Simulation summary

DFT (LDA) run on ordered CoBr0.5Cl2.5 (Amm2) (remark: doubtful) finished: average electron effective mass = 1.51 m_e
DFT (LDA) run on BaFe2Al9 (P6/mmm), neutral O interstitial, 24-atom cell finished: near-Fermi-level density of states (DOS, window half-width ≈ 0.4 eV) = 0.456 states/eV per atom
DFT (PBEsol) run on Cd3ZnTe3Se (R3m) finished: longitudinal sound speed in the polycrystalline material = 3.416 km s⁻¹, polycrystalline shear wave velocity = 1.605 km s⁻¹, Debye characteristic temperature from elastic data = 170.5 K
SevenNet-l3i5 (machine-learned potential) run on CoPtNi(11-20) surface (P3m1), t_film = 5.3 Å finished: E_surf = 1.90 J m-2
PET-OMat-S (machine-learned potential) run on PdNi (P-6m2) finished: bulk modulus B_0 = 179 GPa
DFT (PBE) run on Bi2Se (P-3m1) (remark: doubtful) finished: near-Fermi-level density of states (DOS, window half-width ≈ 0.4 eV) = 0.418 states/eV per atom
DFT (r2SCAN) run on ZrTaC2(110) surface (P4/mmm), t_film = 6.8 Å finished: electron work function = 3.20 eV
PET-MAD-S 1.6 (machine-learned potential) run on NiAs-type PtSb, neutral Sb(i), Sb-rich limit, 32-atom supercell finished: ΔE_f = 3.33 eV
PBE+D3 run on hcp Zn (P63/mmc), (10-10) surface, 9.1 Å film finished: E_surf = 1.04 J m-2 [expt.: Zn (P63/mmc): mean surface energy = 0.83 J/m² (at melting point)]
DFT (r2SCAN) run on CdHgBe2S4 (P3m1) finished: unit-cell parameter a = 3.751 Å, c-axis lattice parameter = 12.92 Å, density = 4.844 g/cc, ⟨d_NN⟩ = 2.243 Å, average distance between Be and its 4 nearest neighbours = 2.213 Å
DFT (PBEsol) run on ordered CoGe0.5Si0.5 (P2_1) finished: heat of formation = -0.48 eV per atom
rSCAN run on Li4GeS4 (Cmcm) (remark: doubtful: it includes the strain energy of another functional's geometry) finished: heat of formation = -1.21 eV per atom
WC run on CaSb2 (P21/m), (010) surface, 10.7 Å film finished: electron work function = 3.79 eV
DFT (PBEsol) run on GaBAl6N8 (F-43m) finished: average electron effective mass = 0.43 m_e
HSE06@PBE run on zincite (ZnO), (10-10) face, t_film = 8.5 Å finished: calculated minimum direct band gap = 2.680 eV [expt.: bulk ZnO (hexagonal, P63mc): band gap = 3.35 eV]
LDA+U run on ordered Mg0.5Zn0.5Te(100) surface (Pmn2_1), t_film = 8.9 Å finished: electron affinity = 3.63 eV
DFT (PBEsol) run on Cr3Ge (Pm-3n), neutral Ge vacancy, 32-atom cell finished: near-Fermi-level density of states (DOS, window half-width ≈ 0.4 eV) = 0.722 states/eV per atom
DFT (PBEsol) run on SrIrP (P2_13) finished: near-Fermi-level density of states (DOS, window half-width ≈ 0.4 eV) = 0.243 states/eV per atom
DFT (PBEsol) run on Ga3As2Sb (Cm), neutral Sb(As) (site 1 of 4), relative to the pure elements, supercell of 36 atoms finished: ΔE_f = 0.44 eV
r²SCAN+D3(BJ)-ATM run on Mg2Zn2SnSiO8 (Imm2) finished: heat of formation = -2.33 eV per atom
DFT (PBE) run on hexagonal Rb3As finished: unit-cell parameter a = 6.174 Å, c-axis lattice parameter = 10.89 Å, density = 3.062 g/cc, ⟨d_NN⟩ = 3.569 Å, minimum interatomic distance = 3.565 Å [expt.: a = 6.057, c = 10.73 Å (Na3As type)]
PBE+D3(BJ) run on MoReS3Se (Pm), free-standing 2D crystal, 2-layer-thick film finished: ⟨d_NN⟩ = 2.408 Å, out-of-plane distance between the outermost atoms = 9.521 Å, mean spacing of neighbouring layers = 6.081 Å
HSE06@PBE run on ordered AlAs0.75Sb0.25(010) surface (Cm), t_film = 10.4 Å finished: valence band maximum below the vacuum level = 5.53 eV
DFT (LDA) run on K4ZnP2(11-20) surface (R-3m), t_film = 8.5 Å finished: electron affinity = 2.81 eV
DFT (r2SCAN) run on ZrGe2SiO8 (Pm) (remark: doubtful: the cell and its end members may not have kept one structure) finished: ΔH_mix relative to Ge3SiO8 (P2/m) and Zr3SiO8 (P2/m) = 52.44 meV per atom
mBJ run on baddeleyite-type HfO2, neutral O(i), supercell of 24 atoms finished: calculated maximum gap around the Fermi energy = 5.661 eV, calculated electronic gap between occupied and empty levels = 5.661 eV [expt.: undoped HfO2 (monoclinic, P21/c): band gap = 5.7 eV]
PET-OMat-S (machine-learned potential) run on herzenbergite (SnS), (010) face, t_film = 8.1 Å finished: E_surf = 0.29 J m-2
hybrid DFT (HSE06) run on cubic CdSe(110) surface (F-43m), t_film = 10.9 Å finished: calculated minimum direct band gap = 2.090 eV [expt.: bulk CdSe (zincblende, F-43m): band gap = 1.7 eV (300 K)]
DFT (PBE) run on ordered Hf0.5Zr0.5S2(100) surface (I-4m2), t_film = 10.1 Å finished: electron affinity = 5.12 eV
EAM (force field) run on L10 PdPt(101) surface (P4/mmm), t_film = 4.6 Å finished: E_surf = 1.90 J m-2
RPBE run on Pb3S2Se (P-3m1) finished: calculated minimum direct band gap = 0.353 eV
PBE+D3(BJ) run on BeCl2 (P-3m1) (remark: doubtful) finished: c-axis lattice parameter = 5.744 Å, mean spacing of neighbouring layers = 5.744 Å